DFT results

crystal & space group & theory & remark & result & observed \\
\hline
rutile-type NiF$_{2}$ & - & DFT-PBEsol & - & density 4.907 g/cm³; mean distance to the nearest neighbour 1.985 Å; lattice constant a 4.637 Å; lattice constant c 3.044 Å; mean distance from the Ni site to its 6 nearest neighbours 1.993 Å & density 4.72 g/cm³ (pycnometry in benzene), a = 4.65, c = 3.083 Å (rutile) \\
Mn$_{2}$PdZn & P4/mmm, no. 123 & PET-OMat-S (machine-learned potential) & not the ground state & energy of formation -0.1 eV/atom & - \\